Relaxed structures from a DFT study of the Zn vacancy at the threading screw (c-type) dislocation in ZnO (P63mc)

They can include metastable forms and reference structures, such as a clean host or a free molecule. Learned potentials proposed many of the starting structures, and made any amorphous part.

The defect in the dipole's cell (O336Zn335, charge -2), relaxed in r2SCAN:
671
Lattice="17.7143 -19.567 2.6031 20.9673 19.567 -2.603 0 0 10.4225" pbc="T T T"
O 27.65 12.132 -1.464
O 18.059 12.09 -1.413
O 16.495 14.842 -1.444
O 21.24 12.12 -1.259
O 24.448 12.131 -1.278
O 19.643 14.945 -1.171
Zn 14.755 10.253 -1.085
O 22.845 14.95 -1.087
Zn 16.389 7.485 -0.854
Zn 27.692 10.247 -0.891
Zn 16.384 12.987 -0.886
Zn 26.083 7.434 -0.769
Zn 18.002 10.239 -0.796
O 21.245 17.761 -0.833
Zn 19.608 7.439 -0.664
Zn 21.223 10.247 -0.67
Zn 24.46 10.248 -0.701
Zn 26.083 13.047 -0.68
Zn 19.603 13.058 -0.65
Zn 17.988 4.654 -0.572
Zn 22.849 7.442 -0.636
Zn 22.837 13.05 -0.581
Zn 17.971 15.844 -0.579
Zn 24.491 4.635 -0.545
Zn 21.234 4.651 -0.478
Zn 21.208 15.843 -0.391
Zn 19.63 1.878 -0.232
Zn 22.881 1.866 -0.24
O 35.603 1.906 -0.229
O 5.107 4.652 -0.084
Zn 1.837 0.902 0.12
Zn 5.089 0.893 0.124
Zn 37.243 0.904 0.147
O 32.247 1.911 0.127
O 8.286 4.774 0.108
Zn 14.606 -0.888 0.206
Zn 8.294 0.85 0.222
O 9.754 2.128 0.203
Zn 33.926 0.901 0.324
O 34.017 4.666 0.264
O 9.981 7.457 0.424
Zn 16.357 -3.665 0.537
Zn 6.706 3.669 0.527
O 11.592 10.254 0.541
O 11.461 -4.642 0.65
Zn 31.045 -1.468 0.636
O 11.634 4.644 0.622
O 30.786 4.675 0.723
Zn 29.249 -3.835 0.815
Zn 11.524 1.55 0.783
O 13.206 7.463 0.788
Zn 14.765 -6.499 0.866
Zn 27.644 -6.517 0.886
Zn 13.139 -3.59 0.885
Zn 8.269 6.586 0.869
O 29.228 7.463 0.934
O 14.808 10.27 0.896
Zn 32.467 3.616 1.001
Zn 9.812 3.929 0.95
O 8.285 -4.609 1.123
O 32.887 -2.029 1.074
O 13.433 1.993 1.106
O 14.826 4.695 1.15
O 16.42 7.468 1.125
O 27.627 10.254 1.088
O 16.401 13.107 1.087
O 9.96 -1.711 1.233
O 29.277 1.725 1.21
O 27.61 4.626 1.151
Zn 11.53 6.533 1.226
O 26.023 7.445 1.208
O 18.018 10.282 1.181
Zn 11.571 -6.499 1.273
Zn 30.886 -6.49 1.258
O 19.608 7.44 1.315
O 22.82 7.445 1.344
O 21.219 10.27 1.309
O 24.427 10.275 1.278
O 19.617 13.104 1.328
O 26.037 13.095 1.302
Zn 9.952 -9.325 1.41
O 5.101 -4.611 1.431
O 17.988 4.61 1.408
O 24.431 4.62 1.438
Zn 30.908 6.507 1.377
Zn 13.136 9.35 1.371
O 22.824 13.09 1.398
O 17.991 15.912 1.394
Zn 9.976 -3.689 1.541
O 21.209 4.619 1.503
Zn 14.734 12.156 1.511
Zn 8.35 -6.511 1.644
Zn 32.511 -3.824 1.63
O 6.71 -1.808 1.612
O 26.042 1.817 1.587
Zn 29.306 3.682 1.56
Zn 29.298 9.318 1.563
O 21.207 15.897 1.586
O 35.756 -1.791 1.719
O 16.351 1.769 1.677
O 22.829 1.81 1.743
Zn 13.139 3.832 1.674
Zn 27.689 6.504 1.717
Zn 14.748 6.593 1.66
Zn 16.361 9.36 1.697
O 3.499 -1.806 1.766
O 19.59 1.805 1.751
Zn 26.059 9.31 1.819
Zn 27.66 12.087 1.777
Zn 17.961 12.162 1.821
Zn 16.287 14.997 1.755
Zn 17.968 6.524 1.908
Zn 19.588 9.332 1.894
Zn 22.827 9.328 1.938
Zn 6.753 -3.74 2.034
Zn 16.331 3.726 2.007
Zn 26.092 3.734 2.041
Zn 21.211 6.527 2.013
Zn 24.453 6.52 1.956
Zn 21.195 12.136 1.972
Zn 24.441 12.128 1.953
O 17.93 -0.994 2.094
O 21.204 -0.983 2.066
O 24.464 -0.988 2.064
O 27.675 -1.03 2.089
O 1.85 0.988 2.108
O 5.117 0.989 2.115
O 37.252 1.008 2.139
Zn 19.538 14.95 2.084
Zn 22.806 14.922 2.146
Zn 3.493 -3.731 2.196
O 14.567 -1.048 2.242
Zn 30.473 0.685 2.225
Zn 27.631 0.908 2.222
O 8.342 1.017 2.225
Zn 19.585 3.734 2.182
Zn 22.838 3.731 2.185
Zn 34.017 -0.994 2.33
Zn 8.251 -0.919 2.313
Zn 11.05 -0.633 2.296
Zn 14.633 0.959 2.304
O 33.906 1.044 2.331
O 19.584 -3.755 2.369
O 22.84 -3.757 2.363
Zn 24.47 0.949 2.435
Zn 21.155 17.701 2.417
O 19.563 -14.918 2.469
O 16.33 -3.754 2.517
O 26.096 -3.763 2.476
Zn 5.11 -0.953 2.472
Zn 1.87 -0.947 2.516
Zn 37.322 -0.942 2.498
Zn 17.965 0.947 2.463
Zn 21.219 0.947 2.479
O 6.738 3.76 2.519
O 16.294 -14.918 2.562
O 21.193 -12.123 2.622
O 17.968 -6.531 2.625
O 21.204 -6.532 2.554
O 24.455 -6.538 2.629
O 30.897 -1.111 2.591
O 17.946 -12.138 2.658
O 24.411 -12.08 2.734
O 19.579 -9.33 2.655
O 22.811 -9.31 2.675
O 11.533 1.13 2.73
O 16.35 -9.339 2.782
O 26.066 -9.335 2.848
O 14.731 -6.57 2.842
O 29.313 -3.887 2.771
Zn 19.58 -1.831 2.799
Zn 22.843 -1.83 2.792
Zn 3.469 1.826 2.835
O 8.341 6.57 2.847
O 14.711 -12.113 2.853
O 27.682 -6.565 2.863
O 13.085 -3.795 2.876
Zn 16.301 -1.807 2.867
Zn 26.073 -1.822 2.882
Zn 6.697 1.829 2.944
O 9.939 3.854 2.902
Zn 17.936 -15.893 3.043
Zn 21.18 -15.891 3.021
O 13.104 -9.315 3.049
Zn 35.618 1.766 2.984
O 32.419 3.785 2.977
O 9.991 9.319 3.01
Zn 17.986 -4.624 3.132
Zn 21.217 -4.624 3.056
Zn 24.455 -4.622 3.113
Zn 29.17 -1.931 3.062
Zn 5.08 4.634 3.138
Zn 14.71 -15.916 3.233
Zn 19.577 -13.094 3.209
Zn 22.796 -13.083 3.25
O 11.466 -12.105 3.155
Zn 19.601 -7.448 3.238
O 30.93 -6.508 3.239
O 11.595 6.495 3.21
Zn 16.351 -13.108 3.32
Zn 17.988 -10.289 3.324
Zn 21.199 -10.265 3.278
Zn 22.818 -7.424 3.25
O 11.496 -6.504 3.255
Zn 14.784 -4.674 3.341
Zn 9.803 1.926 3.252
Zn 24.4 -10.225 3.387
O 9.883 -9.305 3.389
Zn 16.399 -7.466 3.373
Zn 26.027 -7.444 3.414
Zn 27.636 -4.652 3.377
Zn 13.195 -1.933 3.434
Zn 34.12 4.642 3.449
Zn 8.239 4.689 3.414
O 30.84 6.513 3.355
O 13.208 9.29 3.351
Zn 14.768 -10.268 3.519
O 9.771 -3.831 3.513
Zn 32.566 1.887 3.526
O 29.117 3.827 3.533
O 29.243 9.32 3.543
O 14.827 12.105 3.487
Zn 13.136 -13.081 3.572
Zn 27.641 -10.229 3.633
O 8.252 -6.542 3.625
O 32.472 -3.596 3.586
O 13.135 3.589 3.643
O 14.785 6.458 3.634
Zn 9.921 7.459 3.642
Zn 13.171 -7.453 3.676
Zn 29.256 -7.416 3.707
O 27.604 6.547 3.697
O 16.41 9.283 3.673
O 16.405 14.974 3.725
Zn 11.553 -10.265 3.825
Zn 11.548 -4.621 3.847
Zn 30.814 -4.617 3.847
O 26.019 9.326 3.798
Zn 11.548 10.278 3.778
O 18.013 12.121 3.796
O 27.628 12.115 3.756
Zn 11.468 4.647 3.876
Zn 30.89 4.604 3.919
O 17.997 6.464 3.887
O 24.417 6.484 3.937
O 19.614 9.294 3.871
O 22.824 9.307 3.917
O 24.433 12.147 3.933
Zn 9.951 -7.455 4.042
O 6.678 -3.646 4.026
O 11.349 -1.373 4.003
O 30.691 1.302 4.007
O 16.367 3.646 3.985
O 26.015 3.659 4.029
O 21.21 6.484 3.991
Zn 13.12 7.452 4.035
O 21.222 12.125 3.952
Zn 14.752 10.263 4.128
O 19.597 14.942 4.062
O 22.828 14.962 4.126
O 3.461 -3.672 4.176
O 27.502 0.793 4.208
O 19.586 3.676 4.16
O 22.803 3.678 4.164
Zn 29.3 7.442 4.15
Zn 32.041 -1.699 4.304
O 33.942 -0.881 4.322
O 8.175 -0.792 4.293
O 14.614 0.84 4.306
Zn 14.686 4.618 4.344
Zn 27.681 10.231 4.329
Zn 16.351 13.107 4.277
Zn 8.27 -4.76 4.403
Zn 9.554 -2.138 4.385
O 17.934 0.889 4.441
O 24.387 0.878 4.415
Zn 12.779 1.731 4.361
Zn 28.936 2.093 4.358
Zn 27.631 4.735 4.438
Zn 16.347 7.442 4.353
Zn 26.044 7.472 4.448
Zn 17.969 10.26 4.401
O 21.213 17.778 4.391
O 1.84 -0.889 4.492
O 5.052 -0.875 4.451
O 37.29 -0.876 4.454
O 21.18 0.892 4.459
Zn 19.579 7.447 4.542
Zn 21.204 10.252 4.54
Zn 24.439 10.267 4.511
Zn 26.071 13.06 4.532
Zn 17.937 4.644 4.641
Zn 22.824 7.452 4.577
Zn 19.577 13.057 4.558
Zn 22.818 13.062 4.628
Zn 17.916 15.91 4.645
Zn 5.09 -4.649 4.657
Zn 21.197 4.659 4.732
Zn 24.441 4.652 4.666
O 19.596 -1.877 4.781
O 22.847 -1.881 4.775
O 3.495 1.873 4.817
Zn 16.245 1.858 4.809
Zn 21.174 15.858 4.8
Zn 6.662 -1.869 4.934
O 16.354 -1.877 4.857
O 26.109 -1.868 4.863
Zn 35.566 -1.855 4.885
O 6.796 1.865 4.928
Zn 26.024 1.861 4.896
O 17.942 -15.811 5.026
O 21.2 -15.814 5.003
O 21.229 -4.652 5.037
O 29.302 -1.965 4.97
Zn 3.446 -1.875 5.006
O 35.609 1.801 4.97
Zn 19.557 1.877 4.971
Zn 22.806 1.878 4.977
O 17.973 -4.652 5.113
O 24.499 -4.649 5.096
O 5.131 4.644 5.121
O 14.689 -15.836 5.214
O 19.588 -13.04 5.189
O 22.828 -13.027 5.232
O 19.602 -7.448 5.219
O 22.852 -7.43 5.231
O 10.121 1.889 5.181
O 16.336 -13.051 5.302
O 17.983 -10.267 5.305
O 21.218 -10.237 5.259
O 14.796 -4.772 5.322
O 27.762 -4.665 5.347
Zn 17.988 -0.889 5.316
Zn 21.229 -0.901 5.296
Zn 24.477 -0.893 5.306
Zn 27.799 -0.879 5.346
Zn 1.847 0.897 5.338
Zn 5.12 0.896 5.345
O 24.454 -10.22 5.366
O 16.386 -7.489 5.352
O 26.1 -7.449 5.393
O 13.329 -2.124 5.41
Zn 14.786 -0.845 5.422
Zn 8.469 0.894 5.43
Zn 37.274 0.856 5.394
O 8.39 4.657 5.385
O 34.106 4.74 5.425
Zn 17.917 -17.747 5.455
O 13.104 -13.011 5.549
O 14.732 -10.239 5.498
O 32.643 2.05 5.471
Zn 19.615 -3.679 5.602
Zn 22.86 -3.683 5.593
Zn 34.073 0.657 5.621
O 9.996 7.453 5.623
Zn 19.567 -14.95 5.7
O 13.105 -7.455 5.66
O 29.35 -7.461 5.688
Zn 16.376 -3.665 5.729
Zn 26.116 -3.659 5.705
Zn 16.335 -14.971 5.814
O 11.495 -10.254 5.807
Zn 21.222 -6.479 5.789
O 30.991 -4.654 5.815
O 11.449 -4.639 5.846
Zn 6.722 3.668 5.758
O 11.622 4.645 5.849
O 11.6 10.262 5.759
Zn 17.977 -12.153 5.895
Zn 21.192 -12.12 5.854
Zn 19.598 -9.307 5.888
Zn 22.813 -9.28 5.913
Zn 18.003 -6.485 5.852
Zn 24.461 -6.466 5.867
O 30.787 4.653 5.908
Zn 24.391 -12.087 5.981
Zn 16.402 -9.344 6.017
O 9.88 -7.455 6.026
Zn 29.355 -3.547 6.038
Zn 11.556 -1.541 5.995
O 13.194 7.445 6.012
Zn 14.773 -12.132 6.075
Zn 26.045 -9.29 6.083
Zn 14.818 -6.581 6.093
Zn 27.688 -6.47 6.089
Zn 30.877 1.377 6.054
Zn 9.941 3.597 6.095
Zn 8.323 6.507 6.066
O 29.23 7.48 6.131
O 14.809 10.253 6.107
Zn 13.271 -3.922 6.162
O 32.008 -1.721 6.242
Zn 32.578 3.821 6.234
Zn 13.165 -9.333 6.279
O 9.649 -1.986 6.328
O 28.977 1.98 6.301
O 14.803 4.613 6.317
O 16.404 7.436 6.33
O 27.646 10.29 6.308
O 16.461 13.025 6.26
Zn 11.556 -12.142 6.4
O 8.257 -4.686 6.38
O 13.129 1.716 6.433
O 27.606 4.695 6.412
O 26.017 7.476 6.426
O 18.028 10.237 6.38
Zn 11.557 -6.523 6.458
Zn 30.876 -6.458 6.495
Zn 11.516 6.507 6.463
O 19.614 7.426 6.522
O 21.229 10.261 6.52
O 24.433 10.284 6.49
O 19.639 13.083 6.541
O 26.06 13.107 6.511
Zn 9.953 -9.334 6.619
O 5.089 -4.597 6.638
O 17.989 4.612 6.625
O 24.438 4.615 6.646
Zn 30.903 6.506 6.556
O 22.827 7.441 6.556
Zn 13.138 9.335 6.579
O 22.845 13.087 6.608
Zn 32.473 -3.527 6.697
Zn 13.108 3.698 6.738
O 21.218 4.613 6.713
Zn 14.761 12.143 6.699
O 18.067 15.942 6.655
O 35.751 -1.819 6.794
O 16.379 1.811 6.807
Zn 14.734 6.519 6.832
Zn 29.31 9.332 6.773
O 21.265 15.895 6.783
Zn 8.335 -6.58 6.892
Zn 9.943 -3.822 6.897
O 6.73 -1.76 6.907
O 26.07 1.77 6.87
Zn 29.301 3.785 6.92
Zn 16.36 9.33 6.896
O 3.489 -1.793 6.987
O 19.599 1.807 6.954
O 22.839 1.801 6.96
Zn 27.686 6.571 6.959
Zn 26.073 9.344 7.036
Zn 18.006 12.099 7.031
Zn 16.465 14.838 7.005
Zn 17.967 6.527 7.116
Zn 19.604 9.313 7.103
Zn 22.841 9.324 7.149
Zn 6.744 -3.716 7.235
Zn 16.33 3.746 7.228
Zn 26.102 3.71 7.235
Zn 21.218 6.52 7.224
Zn 24.461 6.516 7.168
Zn 21.224 12.124 7.184
Zn 24.468 12.137 7.164
O 17.972 -0.985 7.305
O 21.241 -0.986 7.281
O 24.528 -1.004 7.292
O 1.844 0.997 7.321
O 5.136 1.004 7.329
Zn 19.617 14.927 7.27
O 17.93 -17.701 7.438
Zn 3.479 -3.72 7.41
O 14.747 -1.01 7.424
O 27.927 -1.043 7.388
O 37.217 0.994 7.375
Zn 19.591 3.735 7.387
Zn 22.848 3.726 7.401
Zn 22.855 14.917 7.353
Zn 8.445 -0.952 7.528
Zn 12.022 0.652 7.497
Zn 14.828 0.929 7.508
Zn 27.809 0.94 7.486
O 8.505 1.055 7.464
O 19.607 -3.754 7.583
O 22.866 -3.763 7.575
Zn 32.26 -0.423 7.635
O 33.808 0.919 7.569
Zn 21.27 17.692 7.606
O 19.57 -14.928 7.681
O 16.352 -3.754 7.721
O 26.136 -3.756 7.688
Zn 37.194 -0.976 7.692
Zn 1.843 -0.941 7.722
Zn 5.109 -0.938 7.696
Zn 21.224 0.946 7.692
Zn 24.48 0.935 7.663
Zn 17.976 0.958 7.66
O 6.749 3.759 7.738
O 16.292 -14.95 7.794
O 21.207 -12.133 7.835
O 17.981 -6.536 7.834
O 21.219 -6.538 7.768
O 24.473 -6.53 7.847
O 17.952 -12.149 7.875
O 19.588 -9.339 7.869
O 22.831 -9.324 7.891
O 11.557 -1.116 7.936
O 24.453 -12.118 7.958
O 16.365 -9.334 7.995
O 29.422 -3.725 8.029
Zn 19.617 -1.828 8.015
Zn 22.889 -1.835 8.001
Zn 26.216 -1.806 8.026
O 30.879 1.142 7.999
Zn 3.473 1.83 8.04
O 8.354 6.575 8.042
O 14.74 -12.09 8.053
O 26.081 -9.326 8.061
O 14.753 -6.563 8.07
O 27.722 -6.535 8.066
O 13.151 -3.847 8.114
Zn 16.388 -1.824 8.14
Zn 6.766 1.812 8.093
O 9.996 3.8 8.084
Zn 21.195 -15.892 8.233
Zn 35.513 1.625 8.222
O 32.457 3.926 8.193
O 9.985 9.319 8.22
Zn 17.946 -15.91 8.263
O 13.11 -9.31 8.259
Zn 18.01 -4.63 8.333
Zn 21.242 -4.628 8.266
Zn 24.495 -4.609 8.328
Zn 14.697 -15.991 8.432
Zn 19.587 -13.102 8.423
O 11.483 -12.101 8.382
Zn 19.614 -7.454 8.449
O 11.498 -6.489 8.442
Zn 29.555 -1.787 8.444
Zn 5.088 4.623 8.358
O 11.591 6.507 8.445
Zn 16.351 -13.128 8.53
Zn 22.813 -13.09 8.466
Zn 17.996 -10.298 8.54
Zn 21.211 -10.271 8.49
Zn 22.839 -7.431 8.459
O 30.951 -6.482 8.479
Zn 27.74 -4.599 8.507
Zn 13.283 -1.917 8.452
O 30.831 6.533 8.537
Zn 24.428 -10.248 8.593
O 9.891 -9.282 8.6
Zn 16.42 -7.468 8.599
Zn 26.064 -7.424 8.611
Zn 14.849 -4.679 8.626
Zn 9.876 1.94 8.649
Zn 32.515 2.026 8.624
Zn 8.296 4.68 8.55
O 13.206 9.304 8.56
Zn 14.781 -10.253 8.733
O 32.744 -3.76 8.685
O 13.313 3.835 8.709
Zn 34.191 4.653 8.711
O 14.841 12.091 8.681
Zn 13.18 -13.038 8.8
Zn 27.65 -10.237 8.841
O 14.834 6.544 8.814
O 29.246 9.317 8.752
Zn 13.174 -7.445 8.877
Zn 29.278 -7.403 8.92
O 8.309 -6.453 8.868
O 9.957 -3.581 8.867
O 29.277 3.61 8.893
O 27.647 6.475 8.934
Zn 9.917 7.46 8.862
O 16.431 9.311 8.876
Zn 11.556 -10.254 9.04
Zn 30.975 -4.551 8.987
Zn 11.533 4.627 9.046
O 26.042 9.302 9.014
Zn 11.541 10.275 8.984
Zn 11.622 -4.636 9.098
O 31.333 -1.281 9.112
O 18.017 6.472 9.099
O 24.439 6.471 9.147
O 19.638 9.282 9.083
O 22.839 9.298 9.128
O 6.725 -3.642 9.214
O 11.728 1.383 9.208
O 16.405 3.648 9.218
O 26.051 3.648 9.214
Zn 30.927 4.667 9.177
O 21.232 6.476 9.203
Zn 13.134 7.462 9.227
Zn 9.973 -7.437 9.274
O 3.507 -3.672 9.389
O 19.622 3.673 9.368
O 22.839 3.671 9.379
Zn 29.307 7.446 9.38
Zn 33.146 -2.052 9.514
O 8.479 -0.835 9.529
O 14.904 0.797 9.489
O 27.796 0.845 9.482
Zn 29.66 1.698 9.533
Zn 6.741 -7.427 9.585
Zn 8.404 -4.607 9.572
Zn 10.312 -1.722 9.582
O 18.029 0.878 9.641
O 24.487 0.883 9.64
Zn 13.522 2.143 9.585
Zn 27.734 4.606 9.6
Zn 14.81 4.765 9.596
O 1.931 -0.88 9.699
O 5.163 -0.883 9.672
O 37.439 -0.844 9.668
O 34.384 -0.634 9.684
O 21.242 0.889 9.671
Zn 5.149 -4.635 9.868
Zn 6.845 -1.852 10.035
O 19.573 -1.876 9.997
O 22.839 -1.882 9.982
O 26.095 -1.889 10.013
Zn 26.188 1.845 10.016
O 3.48 1.879 10.023
O 16.279 -1.863 10.125
Zn 35.801 -1.817 10.148
O 6.728 1.88 10.083
Zn 16.415 1.874 10.126
O 17.939 -15.824 10.24
O 21.202 -15.808 10.212
O 21.212 -4.652 10.248
Zn 3.537 -1.873 10.205
O 24.478 -4.651 10.311
O 17.945 -4.645 10.317
O 14.662 -15.912 10.411
O 19.581 -13.041 10.401
O 22.825 -13.036 10.445
O 19.583 -7.447 10.43
O 22.836 -7.435 10.439
O 12.958 -1.888 10.383
O 16.328 -13.073 10.511
O 17.965 -10.261 10.519
O 21.207 -10.241 10.47
O 27.684 -4.736 10.491
O 29.251 -2.051 10.458
Zn 17.952 -0.894 10.532
Zn 21.219 -0.906 10.504
Zn 24.48 -0.905 10.497
Zn 27.721 -0.889 10.51
O 24.443 -10.231 10.57
O 26.073 -7.471 10.592
O 16.346 -7.446 10.576
O 14.69 -4.654 10.597
Zn 17.889 -17.764 10.668
O 14.731 -10.231 10.712
O 13.127 -13.007 10.776
Zn 19.597 -3.681 10.81
Zn 22.844 -3.683 10.803
Zn 19.56 -14.955 10.91
O 29.335 -7.454 10.905
O 13.091 -7.447 10.858
Zn 26.094 -3.659 10.908
Zn 16.302 -15.012 10.997
O 11.496 -10.246 11.018
Zn 21.21 -6.481 10.997
O 31.034 -4.662 10.985
Zn 17.964 -12.157 11.099
Zn 21.189 -12.126 11.064
Zn 19.589 -9.309 11.097
Zn 22.807 -9.286 11.118
Zn 17.99 -6.477 11.069
Zn 24.446 -6.473 11.069
Zn 24.398 -12.102 11.177
Zn 16.389 -9.311 11.228
Zn 14.792 -12.118 11.297
Zn 26.03 -9.307 11.289
O 9.892 -7.442 11.251
Zn 13.165 -9.317 11.49
Zn 11.558 -12.138 11.595
O 17.932 -17.683 12.65
